1. amorphous Ga-Zn oxide (Ga:Zn = 5:1), O atom (bonded to 3 Ga; 3.19 Å from the defect) at an O vacancy holding two H (charge 0; as two H on metals; the missing O was bonded to 3 Ga; nearest metals Ga at 1.7 Å, Ga at 1.9 Å, Ga at 2.1 Å, Zn at 2.9 Å and Ga at 3.0 Å): r2SCAN (remark: not checked against measurements; a learned potential made the glass; with the core hole its sign may differ) initial-state O 1s core-level binding energy shift relative to the O average in the defect-free film 0.44 eV, initial-state contribution to the O 1s binding energy shift, referenced to the same atom with no defect present -0.33 eV
2. AlN(0001) slab with three F adatoms per four first-layer Al atoms, surface Al atom (bonded to 3 N, and to Cl of the adsorbate; 1.8 Å below the adsorbate-free surface's top heavy atom) beside intact adsorbed AlMe2Cl, coverage = 1.00/nm2: HSE06 ΔSCF on r²SCAN+rVV10 geometries (remark: its lab check passed, but had no case like this; the slab has an unscreened polarization field; the slab's own field lowers the top's lines by roughly 0.55 eV against the substrate's; its calibration, in a metal, may not carry over; at best metastable, as a reacted form is lower; a bond of the surface opens) Al 2p3/2 core-level binding energy (CLBE, from the surface's pre-adsorption vacuum level, aligned to one measured peak) 80.39 eV
3. GaN(101̄0) surface with one NH₂ on every surface Ga atom and one H on every surface N atom, etch step *Ga + *NH2 + HF(g) + H2O(g) → *Ga-F + H2O(g) + NH3(g) (HF turning NH2 into NH3, with H2O as the proton's relay), 0.99 nm² surface cell: HSE06-D3(BJ)//r²SCAN+rVV10 (remark: not checked against measurements) barrier height referenced to an intermediate 0.41 eV, transition-state energy relative to the separated reactants -1.18 eV, backward barrier from a reaction intermediate 0.25 eV
4. the aqueous cleavage of the Ti-O bond of TiF3-OSi(OH)3 (a cluster model of a silicate of Ti) by F⁻, 3 further explicit waters, etchant at 1 mol/L, an alternative to the lowest path found, a path on which the metal first binds the new group: ωB97M-V/C-PCM//B3LYP-D4 (remark: this method missed its lab check; the vibrations don't confirm a saddle; the metal has fewer neighbors than in many solids, so may react far more easily than its film; the metal may hold too few waters; ωB97M-V's barriers on metals are below measured ones; forms with a further bridge, which can be much lower, were left out) effective activation Gibbs energy at 25 °C (maximum rise above the lowest preceding minimum, reactants included) 50.7 kJ/mol
5. reaction SiH₃CH₃* → CH₃* + SiH₃* on Si-terminated tetragonal MoSi₂(112) precovered with 6.5 Br per nm², surface cell area 1.24 nm²: harmonic transition-state theory on RPBE//rev-vdW-DF2 (remark: the layer has a lower arrangement that the search missed; the surface itself rearranges; the layer rearranges into a higher form than its reference, and a lower one may exist) log10(reaction probability per collision from the gas) at 300 °C, site blocking by the layer ignored -37.2
6. m-ZrO₂(1̄11) fluorinated to 18.0 F per nm², reaction Zr* + 4 F* + 3 CF3COOH(g) → Zr vacancy + ZrF(CF3COO)3(g) + 3 HF(g) at a top Zr atom (originally bonded to 6 F; already out on the surface, 6.4 Å from its lattice site), with surface reconstruction, 1.33 nm² surface cell: rev-vdW-DF2//r²SCAN+rVV10 (remark: r2SCAN+rVV10 missed its lab check on which materials etch; the surface has many rebuilt forms, and lower ones may exist; the surface is metastable, as it has a lower form) net reaction energy per atom removed 2.76 eV
7. MoO₂Cl₂ on the (110) surface of molybdenum precovered with 10.7 CO species per nm², surface cell area 1.12 nm²: rev-vdW-DF2 (remark: it may split as it lands) net atoms-in-molecules (AIM) charge of the adsorbate -1.26 e, ΔΦ (after minus before adsorption) 0.12 eV, maximum harmonic vibrational wavenumber of the adsorbate 584 cm^-1
8. amorphous Ga-Zn-O with Ga:Zn = 1:5, O atom (bonded to 1 Ga and 2 Zn at 1.83 to 1.98 Å) (the higher in coupling of 2 such), quenched, defect-free, sample ID 5: LAK on r²SCAN geometries (remark: such values missed their lab check; a learned potential made the glass; the sign means little, as η is near 1) nuclear quadrupole coupling constant C_Q of ¹⁷O 4.09 MHz
9. 2H-WSe₂ (P63/mmc) doped on the W site to Re/(Re + W) = 12.5% (2.0×10²¹ cm⁻³), layered bulk, q = 0 dopants in a periodic supercell, cell fixed at the host r2SCAN+rVV10 lattice, dopant site mm2, spin-orbit coupling not included: LAK on r²SCAN+rVV10 geometries (remark: not checked against measurements; another form is close in energy, and other methods may prefer it; its carriers are neither clearly free nor bound) K→H conduction valley energy at fraction 0.25 relative to the conduction band edge (undoped host) 0.263 eV, Ev − Ev,K (undoped host) 0.223 eV, change on doping of the energy by which the K valence valley sits below EV -0.115 eV
10. non-crystalline In–Ga–Zn oxide with [In]:[Ga]:[Zn] = 1:1:2, In atom (bonded to 5 O; 3.01 Å from the defect) at interstitial H (charge -1; as H on metal; nearest metals Zn at 1.7 Å, Zn at 1.8 Å, Zn at 2.8 Å, Zn at 3.0 Å and In at 3.0 Å): r2SCAN (remark: not checked against measurements; a learned potential made the glass; usually not the lowest form at this charge; without the cell's charged background, about 0.2 eV higher per unit of positive charge; with the core hole its sign may differ) initial-state In 1s core-level binding energy shift relative to the In average in the defect-free film 0.12 eV, initial-state contribution to the In 1s binding energy shift, referenced to the same atom with no defect present 0.04 eV
11. pristine (110) surface of rutile TiO₂, ordered monolayer of the thiol C11H25NS (R-SH → RS* + H*, R = 11-aminoundecyl, H* on a surface anion): optB88-vdW on rev-vdW-DF2 geometries (remark: not checked against measurements; sensitive to the slab's thickness; a small difference, which magnifies errors; at one density or more, protons moved, so the layer isn't quite the equation's product) reaction energy ΔEr per molecule inserted into the monolayer (from 2.61 to 3.49 molecules/nm², negative if downhill) -2.2 eV
12. rock-salt MgO supercell with 8 of its 16 Mg atoms replaced by Zn, one SQS realization, zero-stress geometry, s.g. P1, a ≤ b ≤ c in pseudocubic notation: PBEsol (remark: the same calculation in PBEsol on the r2SCAN+rVV10 structure missed its lab check) optical dielectric constant ε_opt (E ∥ a) 4.15, clamped-ion permittivity along the b axis 4.14, ε∞ (E ∥ c) 4.14
13. amorphous In-Ga oxide (In:Ga = 1:5), O atom (of a hydroxyl; neighbours Ga at 2.02 Å (which has 5 O), Ga at 2.03 Å (5 O); H at 0.973 Å; 0.97 Å from the defect) at interstitial H (charge -1; as a hydroxyl; nearest metals Ga at 2.3 Å, Ga at 2.5 Å, Ga at 2.6 Å, Ga at 2.7 Å and Ga at 2.9 Å): r2SCAN (remark: not checked against measurements; a learned potential made the glass; metals trap two of the electrons, and in HSE06 such forms are almost never as stable as charge +1; includes a lasting rearrangement of the glass; without the cell's charged background, about 0.2 eV higher per unit of positive charge; with the core hole its sign may differ) initial-state O 1s core-level binding energy shift relative to the O average in the defect-free film 0.17 eV, initial-state contribution to the O 1s binding energy shift, referenced to the same atom with no defect present 0.38 eV
14. bare Ir(111), band of the antisymmetric deformation of CH3 bonded to C (mixed with the bend of CH bonded to two C and Pt; one mode per cell) at the reacting site after the step Pt(MeCp)Me3 → Pt(MeCp)Me2* + Me*, 1.0 nm² cell: r²SCAN+rVV10 (remark: such values missed their lab check in r2SCAN+rVV10; other bonds also changed, which the equation doesn't show; the product may have lower forms) harmonic frequency 1429 cm^-1
15. reaction Al(CH3CH(CH2)CH3)(CH3O)* → Al(CH3CH(CH2)CH3)* + CH3O* on Al-terminated D023-ZrAl3(110): r²SCAN+rVV10//rev-vdW-DF2 (remark: the same calculation in rev-vdW-DF2 missed its lab check) activation barrier relative to the adsorbed reactant 0.65 eV
16. non-crystalline In–Ga–Zn oxide with [In]:[Ga]:[Zn] = 2:3:1, O atom (bonded to 3 Ga at 1.85 to 1.92 Å), quenched, defect-free, sample ID 7: LAK on r²SCAN geometries (remark: such values missed their lab check; a learned potential made the glass) nuclear quadrupole coupling constant C_Q of ¹⁷O 5.80 MHz
17. hydroxyl-covered monoclinic ZrO₂(1̄11) with 4.5 bridged OH groups per nm², band of the Hf-O stretch of O bonded to Hf and three Zr (mixed with the Zr-O stretch of O bonded to Hf and three Zr; Hf-O stretch of OH bonded to Hf and two Zr; one mode per cell) at the reacting site after the step O-HfCl3* + H2O → O-HfCl2(OH)* + HCl (earlier: HfCl4 binds at O-H and loses Cl as HCl), cell area 1.3 nm²: rev-vdW-DF2 (remark: not checked against measurements; the product may have lower forms; less sure, as it couples to atoms that were held) IR intensity per cell from the dynamic dipole normal to the surface 4.5 km/mol
18. zinc-blende gallium monophosphide, complex formed by a substitutional cadmium impurity at the gallium site and a substitutional zinc impurity at the gallium site, Q = -1, S = 1/2, point group ~Cs: r²SCAN on HSE06 geometries total spin-up minus spin-down population of the Cd atoms 0.04 electrons, total spin-up minus spin-down population of the Ga atoms 0.05 electrons, total spin-up minus spin-down population of the P atoms 0.88 electrons, total spin-up minus spin-down population of the Zn atoms 0.03 electrons
19. zinc-blende cadmium monosulfide in F4̄3m, iron interstitial, atoms exchanged with reservoirs of the pure elements: rev-vdW-DF2 with HSE06 band edges (remark: a lower state may be missing; not checked against measurements) E_form (EF at midgap) 1.49 eV, most stable charge state with the Fermi level at midgap 2 e
20. Ru2Al3 in I4/mmm, Zr migration by the vacancy mechanism, on Al's site, paired with a vacancy of Al: PBEsol on r²SCAN geometries (remark: not checked against measurements; a lower, disordered structure isn't counted) vacancy–solute binding energy, positive for attraction 0.03 eV
21. Ru(CO)₅* → Ru(CO)₄* + CO* on Ru(0001) precovered with 10.1 O atoms/nm², surface cell area 1.59 nm²: optB88-vdW//rev-vdW-DF2 (remark: the same calculation in rev-vdW-DF2 missed its lab check on clean surfaces' barriers; an adsorbed state may be short-lived) activation barrier relative to the adsorbed reactant 0.02 eV
22. β-gallium sesquioxide in C2/m, complex formed by a substitutional iron impurity at the gallium site and the hydrogen interstitial, gallium site having 6 oxygen neighbours, mean distance 2.00 Å, excess of spin-up over spin-down worth 5 μB at charge +1 and 4 μB at charge 0, charge +1 relaxed to a metastable form: r²SCAN + one-dimensional multiphonon theory with HSE06 coupling (remark: the host also self-traps holes; other routes probably dominate; such values missed their lab check badly, and real capture can be far faster) hole capture cross section by direct multiphonon emission at room temperature for the defect in charge state 0 7.9e-23 cm²
23. hydroxylated (0001) surface of α-Al₂O₃ with a bridging OH density of 15.3 nm⁻², C atom (in a molecule with no bond to the surface; bonded to 3 H and C; one of 6 alike) of intact adsorbed Mo(NtBu)2(NMe2)2, coverage = 0.73/nm2: r²SCAN+rVV10 smallest bond length d(C–H) 1.09 Å, d_max(C–H) 1.10 Å, d(C–C) 1.54 Å, perpendicular height above the outermost heavy atom of the adsorbate-free substrate 3.2 Å
24. Si₃H₈* ⟶ SiH₃SiH₂* + SiH₃* on Ni/Si-terminated NiSi(111) with a Cp areal density of 1.9 per nm², surface cell area 1.54 nm²: harmonic transition-state theory on RPBE//rev-vdW-DF2 common logarithm of the rate constant of the back reaction in s⁻¹ per site, at 300 °C and unit coverages -10.2, log10(reaction probability per collision from the gas) at 300 °C, site blocking by the layer ignored -17.7
25. solid TiZr(C5H11NO2)3(C3H7O)2 (C5H11NO2 has SMILES CN(CC[O-])CC[O-], C3H7O has SMILES CCC[O-]), molecular crystal, space group C2/c, 4 formula units per primitive cell, an ordered model of a disordered crystal: rev-vdW-DF2 smallest intermolecular H–H separation 1.96 Å, shortest intermolecular d(C···H) 2.69 Å, shortest intermolecular d(Ti···C) 3.97 Å
26. amorphous In-Ga-Zn oxide (In:Ga:Zn = 5:1:6), O atom (bonded to 1 In and 3 Zn; 3.81 Å from the defect) at an O vacancy (charge +2; the missing O was bonded to 1 In, 1 Ga and 2 Zn; nearest metals Zn at 1.9 Å, Zn at 2.2 Å, Ga at 2.4 Å, In at 2.6 Å and Zn at 3.1 Å): LAK on r²SCAN geometries (remark: such values missed their lab check; a learned potential made the glass) nuclear quadrupole coupling constant C_Q of ¹⁷O 1.54 MHz
27. product complex of the gas-phase abstraction Ti(N(CH3)2)3Cp + OH → Ti(CH3NCH2)(N(CH3)2)2Cp + H2O, calculated as a doublet: ωB97X-D3(BJ) S_rel (298 K, 1 bar, separated reactants as zero) -130.9 J/(mol K), Hirshfeld charge of the first reactant fragment 0.18 e, spin density summed over the first reactant's atoms 1.00
28. bilayer of α-In2Se3-type Al2Te3 (fourfold side down) on α-In2Se3-type Al2Te3 (fourfold side up) in AcBbA CbBaC stacking, anion positions in capital letters, lowest atomic plane first: rev-vdW-DF2 (remark: not checked against measurements) valence band maximum with respect to the top-surface vacuum level -5.700 eV, E_CBM − E_vac (top side) -4.945 eV
29. non-crystalline In–Ga–Zn oxide with [In]:[Ga]:[Zn] = 4:1:1, In atom (neighbours O at 2.07, 2.08, 2.16, 2.18, 2.51 and 2.60 Å; nearest metal Zn at 3.01 Å; 6.13 Å from the defect) at an O vacancy holding one H (charge 0; as H on metal; the missing O was bonded to 3 In; nearest metals In at 1.9 Å, In at 2.3 Å, In at 2.8 Å, In at 3.1 Å and Ga at 3.1 Å): r2SCAN (remark: a learned potential made the glass; the structure isn't a minimum in HSE06; this form is never the stable one in HSE06) atomic s spin population ρs in the PAW sphere 0.003 electrons, p component of the local spin magnetization in the PAW sphere 0.001 electrons, d contribution to the atomic spin moment inside the PAW sphere 0.000 electrons
30. 4H-carborundum, complex formed by a substitutional magnesium impurity at the silicon site and a substitutional magnesium impurity at the silicon site, 4H polytype, charge -1, spin 3/2, on the hexagonal site of Si and the quasi-cubic site of Si, about C1 symmetry, nucleus: Mg with 4 C at 2.05 to 2.15 Å, part of the defect, 2.09 Å from the atom with the most spin: HSE06 (remark: the isotropic part lacks core polarization) ²⁵Mg principal hyperfine coupling constant of smallest magnitude 1.38 MHz, principal value of A(²⁵Mg) with the second-largest magnitude 3.54 MHz, ²⁵Mg HFC principal component Aii (largest in magnitude) 5.08 MHz
31. orthorhombic diantimony triselenide in Pnma, chromium interstitial, optimal growth conditions for doping, Cr at -1.51 eV on a chemical-potential scale where the pure element is 0: r²SCAN+rVV10 with HSE06 band edges (remark: a lower state may be missing; the defect may not keep this charge in a larger cell; not checked against measurements) formation energy E_f of the defect with charge +4 for a Fermi level at the top of the valence band -0.77 eV
32. zinc-blende SiGe in F4̄3m, manganese interstitial, an ordered alloy, charge 0, spin 3/2, about C3v symmetry, nucleus: Ge with 4 Si at 2.38 to 2.40 Å, 4.9 Å from the atom with the most spin: HSE06 (remark: the ground state is unsure; the isotropic part lacks core polarization) isotropic ⁷³Ge hyperfine constant -3.65 MHz, ⁷³Ge dipolar hyperfine constant T (A∥ = a_iso + 2T) -0.42 MHz